1. amorphous phase of MgAl₂O₄, one H2 molecule, at one cell's bottleneck, in a ring of 2 Al, 2 Mg and 4 O atoms, centred 1.86 Å from the nearest atom of the undisturbed glass, closest contact H to O 1.84 Å: transition-state theory on r2SCAN+rVV10 (remark: not checked against measurements; a learned potential made the glass; uncertain by an order of magnitude or more; a real film may be far more permeable) log10 of the permeability in mol/(m s Pa) (that cell's, dilute gas, 25 °C) -41.7, log10 of the permeability in mol/(m s Pa) (that cell's, dilute gas, 200 °C) -31.3, log10 of the permeability in mol/(m s Pa) (that cell's, dilute gas, 400 °C) -26.1
2. amorphous phase of MgSiO₃, one N2 molecule, at one cell's bottleneck, in a ring of 2 Mg, 4 Si and 6 O atoms, centred 1.88 Å from the nearest atom of the undisturbed glass, closest contact N to O 2.25 Å: transition-state theory on r2SCAN+rVV10 (remark: not checked against measurements; a learned potential made the glass; a lower path may be missing; uncertain by an order of magnitude or more; a real film may be far more permeable) log10 of the permeability in mol/(m s Pa) (that cell's, dilute gas, 25 °C) -67.4, log10 of the permeability in mol/(m s Pa) (that cell's, dilute gas, 200 °C) -48.3, log10 of the permeability in mol/(m s Pa) (that cell's, dilute gas, 400 °C) -38.6, log10 of the permeability in mol/(m s Pa) (that cell's, dilute gas, 900 °C) -28.7
3. amorphous Nb2O5, one Kr atom, at one cell's bottleneck, centred 1.54 Å from the nearest atom of the undisturbed glass, closest contact Kr to O 2.62 Å: transition-state theory on r2SCAN+rVV10 (remark: not checked against measurements; a learned potential made the glass; bonds of the glass change; the gas only turns or shifts at the saddle; uncertain by an order of magnitude or more; a real film may be far more permeable) log10 of the permeability in mol/(m s Pa) (that cell's, dilute gas, 25 °C) -61.3, log10 of the permeability in mol/(m s Pa) (that cell's, dilute gas, 200 °C) -44.0, log10 of the permeability in mol/(m s Pa) (that cell's, dilute gas, 400 °C) -35.2
4. amorphous phase of As₂Se₃, one triplet O2 molecule, one amorphous cell, at the diffusion path's bottleneck, nearest atom 2.22 Å from its center in the gas-free matrix, minimum penetrant–matrix distance O–As 2.83 Å: transition-state theory on r2SCAN+rVV10 (remark: not checked against measurements; a learned potential made the glass; the search can miss sites where the gas takes an electron or reacts; what the saddle joins is unconfirmed; one of the path's saddles is unconfirmed, so the barrier may be too low; the top is approximate, as no saddle converged; uncertain by an order of magnitude or more; a real film may be far more permeable) log10 of the permeability in mol/(m s Pa) (that cell's, dilute gas, 25 °C) -25.0, log10 of the permeability in mol/(m s Pa) (that cell's, dilute gas, 200 °C) -21.2, log10 of the permeability in mol/(m s Pa) (that cell's, dilute gas, 400 °C) -19.2
5. hydrogenated amorphous silicon, with 10% H (modelled as H12Si108), one Xe atom, at one cell's bottleneck, in a ring of 15 Si atoms, centred 1.26 Å from the nearest atom of the undisturbed glass, closest contact Xe to H 2.64 Å: transition-state theory on r2SCAN+rVV10 (remark: not checked against measurements; a learned potential made the glass; uncertain by an order of magnitude or more; a real film may be far more permeable) log10 of the permeability in mol/(m s Pa) (that cell's, dilute gas, 25 °C) -93.1, log10 of the permeability in mol/(m s Pa) (that cell's, dilute gas, 200 °C) -64.0, log10 of the permeability in mol/(m s Pa) (that cell's, dilute gas, 400 °C) -49.3
6. amorphous GeS2, one Cl2 molecule: transition-state theory on r2SCAN+rVV10 (remark: not checked against measurements; a learned potential made the glass; for the intact gas, which may also react with the glass; uncertain by an order of magnitude or more; a real film may be far more permeable; in some cells the gas reacts beyond the saddle, or the barrier is only a lower bound for its path, or one of the path's saddles is unconfirmed, so the barrier may be too low) log10 of the permeability in mol/(m s Pa) (dilute gas, 200 °C, median over 5 cells) -22.6, log10 of the permeability in mol/(m s Pa) (dilute gas, 400 °C, median over 5 cells) -20.5
7. amorphous phase of La₂Si₂O₇, one Ne atom, at one cell's bottleneck, in a ring of 3 La, 1 Si and 4 O atoms, centred 1.3 Å from the nearest atom of the undisturbed glass, closest contact Ne to O 2.42 Å: transition-state theory on r2SCAN+rVV10 (remark: not checked against measurements; a learned potential made the glass; bonds of the glass change; uncertain by an order of magnitude or more; a real film may be far more permeable) log10 of the permeability in mol/(m s Pa) (that cell's, dilute gas, 25 °C) -37.2, log10 of the permeability in mol/(m s Pa) (that cell's, dilute gas, 200 °C) -28.5, log10 of the permeability in mol/(m s Pa) (that cell's, dilute gas, 400 °C) -24.1, log10 of the permeability in mol/(m s Pa) (that cell's, dilute gas, 900 °C) -19.6
8. amorphous phase of Y₂O₃, one N2 molecule, at one cell's bottleneck, in a ring of 4 Y and 4 O atoms, centred 1.6 Å from the nearest atom of the undisturbed glass, closest contact N to O 2.19 Å: transition-state theory on r2SCAN+rVV10 (remark: not checked against measurements; a learned potential made the glass; bonds of the glass change; the gas is partly an ion, which semilocal DFT favours; a lower path may be missing; uncertain by an order of magnitude or more; a real film may be far more permeable) log10 of the permeability in mol/(m s Pa) (that cell's, dilute gas, 25 °C) -72.7, log10 of the permeability in mol/(m s Pa) (that cell's, dilute gas, 200 °C) -51.7, log10 of the permeability in mol/(m s Pa) (that cell's, dilute gas, 400 °C) -41.0
9. amorphous phase of GeO₂, one N2 molecule, at one cell's bottleneck, in a ring of 7 Ge and 7 O atoms, centred 2.2 Å from the nearest atom of the undisturbed glass, closest contact N to O 2.55 Å: transition-state theory on r2SCAN+rVV10 (remark: not checked against measurements; a learned potential made the glass; uncertain by an order of magnitude or more; a real film may be far more permeable) log10 of the permeability in mol/(m s Pa) (that cell's, dilute gas, 25 °C) -26.7, log10 of the permeability in mol/(m s Pa) (that cell's, dilute gas, 200 °C) -22.4, log10 of the permeability in mol/(m s Pa) (that cell's, dilute gas, 400 °C) -20.2
10. amorphous SiOₓ with x = 1.5 (modelled as Si44O66), one NH3 molecule, at one cell's bottleneck, in a ring of 7 Si and 5 O atoms, centred 1.57 Å from the nearest atom of the undisturbed glass, closest contact H to O 1.80 Å: transition-state theory on r2SCAN+rVV10 (remark: not checked against measurements; the glass is a bond-switching model; for the intact gas, which may also react with the glass; a lower path may be missing; uncertain by an order of magnitude or more; a real film may be far more permeable) log10 of the permeability in mol/(m s Pa) (that cell's, dilute gas, 200 °C) -26.7, log10 of the permeability in mol/(m s Pa) (that cell's, dilute gas, 400 °C) -23.6, log10 of the permeability in mol/(m s Pa) (that cell's, dilute gas, 900 °C) -20.3
11. amorphous phase of ZrO₂, one triplet O2 molecule: transition-state theory on r2SCAN+rVV10 (remark: not checked against measurements; a learned potential made the glass; the search can miss sites where the gas takes an electron or reacts; for the intact gas, which may also react with the glass; uncertain by an order of magnitude or more; a real film may be far more permeable; in some cells the gas reacts beyond the saddle, or a lower path may be missing, or the gas is partly an ion, which semilocal DFT favours, or some of the gas's spin passes to the glass, or a structure isn't fully relaxed, or the top is approximate, as no saddle converged, or one of the path's saddles is unconfirmed, so the barrier may be too low) log10 of the permeability in mol/(m s Pa) (dilute gas, 25 °C, median over 5 cells) -84.2, log10 of the permeability in mol/(m s Pa) (dilute gas, 200 °C, median over 5 cells) -59.0, log10 of the permeability in mol/(m s Pa) (dilute gas, 400 °C, median over 5 cells) -46.2
12. amorphous SiOₓ with x = 1.75 (modelled as Si40O70), one HF molecule, at one cell's bottleneck, in a ring of 8 Si and 7 O atoms, centred 2.48 Å from the nearest atom of the undisturbed glass, closest contact H to O 1.66 Å: transition-state theory on r2SCAN+rVV10 (remark: not checked against measurements; the glass is a bond-switching model; may hold only below about 10^3 Pa; uncertain by an order of magnitude or more; a real film may be far more permeable) log10 of the permeability in mol/(m s Pa) (that cell's, dilute gas, 25 °C) -12.4
13. amorphous phase of TiSi₂O₆, one CH4 molecule: transition-state theory on r2SCAN+rVV10 (remark: not checked against measurements; a learned potential made the glass; uncertain by an order of magnitude or more; a real film may be far more permeable; in some cells a lower path may be missing) log10 of the permeability in mol/(m s Pa) (dilute gas, 25 °C, median over 5 cells) -47.8, log10 of the permeability in mol/(m s Pa) (dilute gas, 200 °C, median over 5 cells) -35.8, log10 of the permeability in mol/(m s Pa) (dilute gas, 400 °C, median over 5 cells) -29.7, log10 of the permeability in mol/(m s Pa) (dilute gas, 900 °C, median over 5 cells) -23.3
14. amorphous phase of GeSe₂, one Ne atom, at one cell's bottleneck, in a ring of 11 Ge and 11 Se atoms, centred 2.49 Å from the nearest atom of the undisturbed glass, closest contact Ne to Se 2.75 Å: transition-state theory on r2SCAN+rVV10 (remark: not checked against measurements; a learned potential made the glass; the top is approximate, as no saddle converged; uncertain by an order of magnitude or more; a real film may be far more permeable) log10 of the permeability in mol/(m s Pa) (that cell's, dilute gas, 25 °C) -18.2, log10 of the permeability in mol/(m s Pa) (that cell's, dilute gas, 200 °C) -16.5, log10 of the permeability in mol/(m s Pa) (that cell's, dilute gas, 400 °C) -15.6
15. amorphous phase of HfAl₂O₅, one Kr atom: transition-state theory on r2SCAN on r2SCAN+rVV10 geometries (remark: not checked against measurements; a learned potential made the glass; uncertain by an order of magnitude or more; a real film may be far more permeable; in some cells one of the path's saddles is unconfirmed, so the barrier may be too low, or a lower path may be missing) log10 of the permeability in mol/(m s Pa) (dilute gas, 25 °C, median over 5 cells) -133.4, log10 of the permeability in mol/(m s Pa) (dilute gas, 200 °C, median over 5 cells) -89.5, log10 of the permeability in mol/(m s Pa) (dilute gas, 400 °C, median over 5 cells) -67.3
16. amorphous phase of ZrSiO₄, one H2 molecule: transition-state theory on PBE0-D3(BJ) on r2SCAN+rVV10 geometries (remark: not checked against measurements; a learned potential made the glass; uncertain by an order of magnitude or more; a real film may be far more permeable) log10 of the permeability in mol/(m s Pa) (dilute gas, 25 °C, median over 5 cells) -29.9, log10 of the permeability in mol/(m s Pa) (dilute gas, 200 °C, median over 5 cells) -23.7, log10 of the permeability in mol/(m s Pa) (dilute gas, 400 °C, median over 5 cells) -20.6, log10 of the permeability in mol/(m s Pa) (dilute gas, 900 °C, median over 5 cells) -17.3
17. amorphous GeSe, one H2 molecule: transition-state theory on rev-vdW-DF2 on r2SCAN+rVV10 geometries (remark: not checked against measurements; a learned potential made the glass; uncertain by an order of magnitude or more; a real film may be far more permeable; in some cells the top is approximate, as no saddle converged, or a lower path may be missing) log10 of the permeability in mol/(m s Pa) (dilute gas, 25 °C, median over 5 cells) -27.0, log10 of the permeability in mol/(m s Pa) (dilute gas, 200 °C, median over 5 cells) -21.7, log10 of the permeability in mol/(m s Pa) (dilute gas, 400 °C, median over 5 cells) -19.0
18. amorphous phase of Sc₂O₃, one Kr atom: transition-state theory on r2SCAN on r2SCAN+rVV10 geometries (remark: not checked against measurements; a learned potential made the glass; uncertain by an order of magnitude or more; a real film may be far more permeable; in some cells a lower path may be missing, or counted from a lower form of the glass, or one of the path's saddles is unconfirmed, so the barrier may be too low) log10 of the permeability in mol/(m s Pa) (dilute gas, 25 °C, median over 5 cells) -120.4, log10 of the permeability in mol/(m s Pa) (dilute gas, 200 °C, median over 5 cells) -81.1, log10 of the permeability in mol/(m s Pa) (dilute gas, 400 °C, median over 5 cells) -61.3
19. amorphous phase of In₂O₃, one H2 molecule: transition-state theory on PBE0-D3(BJ) on r2SCAN+rVV10 geometries (remark: not checked against measurements; a learned potential made the glass; for the intact gas, which may also react with the glass; uncertain by an order of magnitude or more; a real film may be far more permeable; in some cells a lower path may be missing, or the barrier is only a lower bound for its path) log10 of the permeability in mol/(m s Pa) (dilute gas, 25 °C, median over 5 cells) -47.2, log10 of the permeability in mol/(m s Pa) (dilute gas, 200 °C, median over 5 cells) -34.7, log10 of the permeability in mol/(m s Pa) (dilute gas, 400 °C, median over 5 cells) -28.4
20. amorphous phase of HfO₂, one triplet O2 molecule: transition-state theory on PBE0-D3(BJ) on r2SCAN+rVV10 geometries (remark: not checked against measurements; a learned potential made the glass; the search can miss sites where the gas takes an electron or reacts; for the intact gas, which may also react with the glass; may be too low, as a cell with no path isn't counted; uncertain by an order of magnitude or more; a real film may be far more permeable; in some cells the gas only turns or shifts at the saddle, or the gas is partly an ion, which semilocal DFT favours, or some of the gas's spin passes to the glass, or a lower path may be missing, or the top is approximate, as no saddle converged) log10 of the permeability in mol/(m s Pa) (dilute gas, 25 °C, median over 4 cells) -87.0, log10 of the permeability in mol/(m s Pa) (dilute gas, 200 °C, median over 4 cells) -60.7, log10 of the permeability in mol/(m s Pa) (dilute gas, 400 °C, median over 4 cells) -47.3